Computed values

MgHf₃N₄ [Pm3̄m], +3.6% shear strain between [001] and [110] by LAK -> calculated bandgap energy 0.00 eV